Computed values

With r²SCAN+rVV10, we obtain for the Pt(001)/P4mm-BaTiO3(001)/Pt(001) junction in short circuit (17 cation planes thick, ending in BaO, at -1% biaxial strain, fcc Pt strained to fit the film, abrupt single-domain model, at the interface that the polarization points away from) (remark: not checked against measurements) a distance from the film's outermost cations to the electrode's first plane of 2.70 Å, a buckling of the electrode's first plane of 0.44 Å, a Bader charge of the nearer half of the electrode of 0.05 e/nm², a mean Bader charge of the film's outermost O of -1.17 e and a greatest height of the film's O beyond its outermost cations of 0.40 Å.
Calculations on the reaction O-H* + HfCp(OMe)3 → O-Hf(C5H5)(OMe)2* + MeOH (HfCp(OMe)3 = (cyclopentadienyl)trimethoxohafnium) on amorphous MoO3 with 4.1 OH per nm² (a model of molybdenum's native oxide) (1.46 nm² cell, gas at 10 Pa) with transition-state theory on HSE06-D3(BJ)//r²SCAN+rVV10 (remark: r2SCAN+rVV10 missed its lab check on sticking probabilities; an upper limit; from a constrained structure, not a true saddle; one patch of a glass that a learned potential made; with estimated vibrations) yield a log10 of the reaction probability per collision (250 °C) of -1.1.
With spin-polarized r²SCAN+rVV10 on geometries relaxed without spin, we obtain for a shorted capacitor of tetragonal (P4mm) PbTiO3 (001) between RuO2-ended SrRuO3(001) electrodes (21 cation planes thick, ending in PbO, cubic perovskite SrRuO3 strained to fit the film, abrupt single-domain model) (remark: the same calculation in HSE06 missed its lab check; carriers spilled into the film in r2SCAN+rVV10, so barriers and fields reflect a pinned band edge, not the interface) an electron barrier (interface that the polarization points away from) of 1.29 eV, an electron barrier (interface that the polarization points toward) of -0.09 eV, a hole barrier (interface that the polarization points away from) of 0.71 eV and a hole barrier (interface that the polarization points toward) of 2.09 eV.
Calculations on the boron–iodine neutral-atom pair in isolation (ΔE = E_pair − ΣE_atom, lowest electronic state identified) with scalar-relativistic CCSD(T) (remark: not checked against measurements) yield an interaction energy (1.8 Å apart) of -2.533 eV and an interaction energy (2 Å apart) of -3.516 eV.
With transition-state theory on HSE06-D3(BJ)//r²SCAN+rVV10 with a CCSD(T) cluster correction, we obtain for the reaction Si2H6(g) → SiH3* + SiH3* (dissociative adsorption; SiH3 goes to the As atom and SiH3 to the Si atom) at the two atoms of one dimer (bare Si and bare As) on H-terminated Si(001)-(2×1) except at the reaction site (slab model with a 2.36 nm² lateral cell) (remark: r2SCAN+rVV10 missed its lab check on barriers) a log10 of the rate of crossing the barrier in s⁻¹ (from the gas at 1 Torr, per free site, 400 °C) of 0.4, a log10 of the rate of crossing the barrier in s⁻¹ (from the gas at 1 Torr, per free site, 600 °C) of 0.9, a log10 of the rate of crossing the barrier in s⁻¹ (from the gas at 1 Torr, per free site, 800 °C) of 1.3, a log10 of the rate of crossing the barrier in s⁻¹ (from the gas at 1 Torr, per free site, 1000 °C) of 1.6, a log10 of the rate constant of crossing the barrier in s⁻¹ (from the adsorbed state, 400 °C) of 8.0 and a log10 of the rate constant of crossing the barrier in s⁻¹ (from the adsorbed state, 600 °C) of 9.0.
Calculations on an Al_i center in periclase (MgO) (dopant-favourable growth limit, μ_Al − μ_Al(elemental) = 0 eV) with r²SCAN with HSE06 band edges (remark: a lower state may be missing; not checked against measurements) yield a formation energy with Fermi level at valence band top (charge +2) of 0.41 eV and a formation energy with Fermi level at valence band top (charge +1) of 5.23 eV.
Calculations on the gas-phase reaction V(NtBu)Cl3 → V(NtBu)Cl2 + Cl with ωB97M-V//PBE0-D3(BJ) yield a bond dissociation enthalpy at 298 K of 318.2 kJ/mol, a Gibbs energy of reaction at 298 K and 1 bar of 271 kJ/mol, a Gibbs energy of reaction at 500 K and 1 bar of 239 kJ/mol and a Gibbs energy of reaction at 700 K and 1 bar of 207 kJ/mol.
Calculations on O2(ads) on clean Ir(111) (non-dissociative adsorption, θ = 0.98 nm⁻²) with vdW-DF2 yield a shortest bond from adsorbate O to surface Ir of 2.00 Å.
With r²SCAN+rVV10//rev-vdW-DF2, we obtain for the elementary step H2O* + * → OH* + H* on Al3Ta(110) with Al termination (remark: the same calculation in rev-vdW-DF2 missed its lab check) an activation barrier from the adsorbed reactant of 0.58 eV and an energy of the transition state relative to the gas-phase reactant of -0.06 eV.
Calculations on Fe on Zn's site in zinc-blende ZnSe (F-43m) with HSE06 (remark: this method missed its lab check on levels) yield an emission width at 300 K (electron capture at charge +1) of 0.28 eV.
Calculations on a substitutional vanadium impurity at the Si site in 3C-SiC (#216) with r2SCAN yield a unpaired electrons (charge +1) of 0.0 and a unpaired electrons (charge 0) of 1.
Calculations on the aqueous equilibrium [WO2(HPO4)(OH)(H2O)2]⁻ ⇌ [WO2(HPO4)(OH)2(H2O)]²⁻ + H⁺ (ligand, in any protonation state: phosphate) with ωB97M-V/C-PCM//B3LYP-D4 with no outer waters and a literature proton hydration energy (remark: the same calculation in ωB97M-V/SMD missed its lab check) yield a pKa at 25 °C of 3.3.
Calculations on H_i–C_As in zinc-blende GaAs (#216) (charge 0, C3v symmetry, local vibrational mode: the 4th highest of 4) with r2SCAN yield an isotope shift of the harmonic wavenumber (D in place of the defect's H) of -14.2 cm-1, a harmonic H/D wavenumber ratio (D in place of the defect's H) of 1.033 and an isotope shift of the harmonic wavenumber (¹³C in place of ¹²C at the defect's C) of -14.8 cm-1.
Calculations on Mo on Al's site in TiAlN2 (I41/amd) (an ordered alloy) with r2SCAN (remark: not checked against measurements) yield a solution energy (against bulk Mo and bulk Al) of 1.18 eV.
With ωB97M-V//ωB97X-D3(BJ), we obtain for the gas-phase dissociation Cu(acac)2⁻ → Cu(acac)⁻ + acac (acac: acetylacetonato) (remark: not checked against measurements) a dissociation energy at 0 K of 4.01 eV.
With PBEsol (partly with r²SCAN force constants) + T-matrix and Boltzmann transport, we obtain for a Zr_C center in cubic diamond (C) (neutral charge state, defect density 1×10²⁰ cm⁻³) (remark: the same calculation in r2SCAN missed its lab check; from a small supercell, whose images affect the defect strongly) a mean phonon-defect scattering rate from the mass change alone (4 THz) of 3.1 ns⁻¹, a mean phonon-defect scattering rate from the mass change alone (6 THz) of 36 ns⁻¹, a mean phonon-defect scattering rate from the mass change alone (8 THz) of 540 ns⁻¹, a mean phonon-defect scattering rate from the mass change alone (12 THz) of 130 ns⁻¹, a mean phonon-defect scattering rate from the mass change alone (16 THz) of 64 ns⁻¹ and a mean phonon-defect scattering rate from the mass change alone (24 THz) of 79 ns⁻¹.
With CCSD(T)//PBE0-D3(BJ), we obtain for the gas-phase reaction Ge2H6 + NH3 → GeH2(GeH3)(NH2) + H2 (remark: not checked against measurements; the barrier from the reactants' complex may be much higher) an activation enthalpy at 298 K (one step, from separated reactants) of 208.6 kJ/mol.
As measured, SnO2 (P42/mnm) has a band gap of 3.5 eV (approximate). With DD-PBE0 on r²SCAN+rVV10 geometries, we obtain for anatase-type SnO2 (#141) a computed band gap of 4.09 eV.
With r²SCAN+rVV10, we obtain for MeOH adsorbed on a free monolayer of MoS2, with one top S in 16 missing (coverage 0.72 per nm², intact) a shortest nonbonded distance from adsorbate H to surface S of 2.79 Å, a largest change in C-H bond length on adsorption of -0.006 Å, a largest change in O-H bond length on adsorption of 0.004 Å and a largest change in C-O bond length on adsorption of 0.003 Å.
Calculations on the reaction [C4H9O3P]H* + HfCl4 → [C4H9O3P]HfCl3* + HCl at a full inhibitor layer of butylphosphonic acid (bound by BuPO3H2 → PC4H10O3* + ½ H2; 5.6 per nm²), less one molecule per cell, on clean TiN(100) (1.78 nm² of surface per supercell) with optB88-vdW//r²SCAN+rVV10 (remark: not checked against measurements; the separated products may be too high) yield a reaction energy (from the separated reactants to the separated products) of 0.89 eV.
With HSE06+rVV10 on r²SCAN+rVV10 geometries, we obtain for one Mn atom on unsupported monolayer h-BN with one missing B atom (remark: the same calculation in r2SCAN+rVV10 missed its lab check) a binding energy (at its deepest site, against the free atom, positive if bound) of 7.72 eV, an energy relative to the free atom (at the transition state for passing through) of -7.10 eV, an energy relative to an adatom on the pristine sheet (at its deepest site) of -7.54 eV and an energy relative to an adatom on the pristine sheet (at the transition state for passing through) of -6.92 eV.
Calculations on a-InGaZnO (In:Ga:Zn = 1:2:1) (undefected host, quenched structure no. 4) with HSE06 ΔSCF on r²SCAN geometries (remark: such values missed their lab check; a learned potential made the glass) yield a change in the mean binding-energy difference O 1s less In 3d (relative to crystalline In2O3) of 0.09 eV, a change in the mean binding-energy difference O 1s less Ga 2p (relative to crystalline β-Ga2O3) of -0.25 eV and a change in the mean binding-energy difference O 1s less Zn 2p (relative to crystalline ZnO) of -0.21 eV.
Calculations on Hg on Ga's site in InGaZnO4 (P2/m) (Ga and Zn ordered in rows, charge 0, spin 1/2, about Cs symmetry, nucleus: Ga with 5 O at 1.90 to 2.02 Å, 1.93 Å from the atom with the most spin) with PBEsol on HSE06 geometries (remark: the isotropic part lacks core polarization) yield an isotropic ⁶⁹Ga hyperfine coupling a of -32.5 MHz and an axial ⁶⁹Ga hyperfine coupling b (A∥ = a + 2b) of -0.33 MHz.
Calculations on the removal of one oxygen atom from an isolated WOF4(AsH3) molecule to leave WF4(AsH3) with B2GP-PLYP-D3(BJ)//ωB97X-D3(BJ) (remark: not checked against measurements) yield a bond dissociation energy at 0 K of 7.43 eV.
Calculations on Si-doped monoclinic ZrO2 (P21/c) with 6.25% of cation sites substituted (epitaxial constraint: polar phase (111), biaxial strain +3%, orientation of lowest energy for this phase, 1 SQS, Zr30Si2O64) with r²SCAN+rVV10 yield an effective coordination number of Si of 5.0, a mean bond length of Si of 1.780 Å, an effective coordination number of Zr of 6.5, a mean bond length of Zr of 2.137 Å, an effective coordination number of O of 3.1 and a mean bond length of O of 2.093 Å.
Calculations on the gas-phase reaction SiPh(OMe)3 + H2O → SiPh(OH)(OMe)2 + MeOH with r²SCAN-D4//PBE0-D3(BJ) (remark: not checked against measurements; the barrier from the reactants' complex may be much higher) yield an activation enthalpy at 298 K (one step, from separated reactants) of 82.2 kJ/mol.
Calculations on the gas-phase dissociative ionization e⁻ + Ni(CO)3(OH2) → Ni(CO)3⁺ + H2O + 2 e⁻ with B2GP-PLYP-D3(BJ)//ωB97X-D3(BJ) (remark: not checked against measurements; the double hybrid and the other functionals disagree) yield a thermochemical threshold energy at 0 K of 9.99 eV.
With r2SCAN, we obtain for an O atom (of a hydroxyl; neighbours Ga at 1.90 Å (which has 4 O), In at 2.26 Å (5 O); H at 0.975 Å; 0.97 Å from the defect) at interstitial H (charge -1; as a hydroxyl; nearest metals Ga at 2.3 Å, Ga at 2.8 Å, In at 2.9 Å, Zn at 2.9 Å and In at 3.3 Å) in amorphous In-Ga-Zn oxide (In:Ga:Zn = 2:2:1) (remark: not checked against measurements; a learned potential made the glass; metals trap two of the electrons, and in HSE06 such forms are almost never as stable as charge +1; includes a lasting rearrangement of the glass; without the cell's charged background, about 0.2 eV higher per unit of positive charge; with the core hole its sign may differ) an initial-state O 1s binding-energy shift (relative to its element's mean in the defect-free film) of 0.31 eV and an initial-state O 1s binding-energy shift (relative to the same atom without the defect) of 1.10 eV.
Calculations on an O atom (neighbours Zn at 1.93 Å (which has 4 O), Zn at 1.99 Å (4 O), Zn at 2.06 Å (4 O), In at 2.15 Å (6 O); 2.69 Å from the defect) at interstitial H (charge -1; as H on metal; nearest metals Zn at 1.7 Å, Zn at 1.8 Å, In at 2.8 Å, Zn at 2.9 Å and Zn at 3.1 Å) in a-In-Zn-O (cation ratio In:Zn = 1:1) with HSE06 on r²SCAN geometries (remark: such values missed their lab check; a learned potential made the glass; usually not the lowest form at this charge) yield a quadrupole coupling C_Q of ¹⁷O of -2.89 MHz and a field-gradient asymmetry η of 0.44.
Calculations on the beryllium–thallium neutral-atom pair in isolation (lowest electronic state found, unrestricted calculation) with scalar-relativistic r²SCAN yield a net number of unpaired spins (0.45 Å apart) of 1, a net number of unpaired spins (0.5 Å apart) of 1, a net number of unpaired spins (0.6 Å apart) of 1, a net number of unpaired spins (0.7 Å apart) of 3, a net number of unpaired spins (0.8 Å apart) of 3 and a net number of unpaired spins (0.9 Å apart) of 3.
With RPBE//rev-vdW-DF2, we obtain for the reaction Mo((CH3)3CN)2Cl2* + Zn(C2H5)* → Mo((CH3)3CN)2Cl* + Zn(C2H5)Cl* on Mo(110) (remark: the barrier may be far too high, as the path may not begin at the reactant's lowest pose; only an estimate, as no saddle converged; a reactant or product has no intact minimum) an activation barrier from the separately adsorbed reactants of 1.28 eV.
Calculations on tetrakis(dimethylamido)hafnium adsorbed on Ru(0001), with a quarter layer of O in hcp hollows (2×2) (1.01 nm² cell, gas at 10 Pa) with transition-state theory on rev-vdW-DF2//r²SCAN+rVV10 (remark: not checked against measurements; crowded by its periodic images) yield a log10 of the equilibrium fractional coverage by the intact molecule, ignoring reactions (250 °C) of 0.0.